Simulation summary

According to LAK on r2SCAN geometries, an In atom (with a share of the trapped electrons; neighbours O at 2.08, 2.09, 2.15 and 2.47 Å; nearest metal In at 2.82 Å; 4.18 Å from the defect) at interstitial H (charge -1; as a hydroxyl; nearest metals In at 2.5 Å, In at 2.6 Å, In at 2.8 Å, In at 2.9 Å and In at 3.3 Å) in a-In2O3 (remark: such values missed their lab check, which had only other elements; a learned potential made the glass; it may ionize in a larger cell; metals trap two of the electrons, and in HSE06 such forms are almost never as stable as charge +1; the sign means little, as η is near 1) has a nuclear quadrupole interaction constant C_Q(¹¹⁵In) of 184 MHz and an asymmetry parameter η of the electric field gradient tensor of 0.90.
At the PBEsol on HSE06 geometries level, a boron–lithium defect pair (B_Mg–Li_Mg) in Mg1 O1 (charge +1, spin 1/2, about Cs symmetry, nucleus: Mg with 6 O at 2.04 to 2.14 Å, 2.14 Å from the atom with the most spin, mean of 2 alike) (remark: HSE06, which gave the structure, may spread the hole too far) shows a magnesium-25 quadrupole coupling constant eQV_zz/h of 1.13 MHz and a net unpaired spin inside the atomic Voronoi polyhedron of -0.003 electrons.
At the rev-vdW-DF2 with HSE06 band edges level, a nickel interstitial in zinc-blende ZnS (chemical potentials referenced to the elemental phases) (remark: a lower state may be missing; not checked against measurements) shows a defect formation enthalpy with the Fermi energy at midgap of 2.06 eV and a lowest-formation-energy charge state at midgap of 0.00 e.
According to r2SCAN+rVV10, the reaction Si-CH3 + HBr → Si-Br + CH4 of one molecule with one Si-CH3 bond in organosilicate glass (SiCOH) with CH3/Si = 1 (Si22C22O33H66 model) (pre-reactive complex, one typical scissile bond (1.84 Å), attack at Si bearing 3 O and 1 C, leaving-group C attached to 3 H and 1 Si at 109°, 112° and 112° to the scissile bond) (remark: the glass is a bond-switching model) has a distance of the departing carbon atom from the attacked silicon atom of 1.84 Å, a Si–Br distance (attacked atom to the molecule's Br) of 5.99 Å, an interatomic distance between the reacting molecule's Br and the migrating H of 1.46 Å and a distance d(C–H) between the leaving and transferred atoms of 5.32 Å.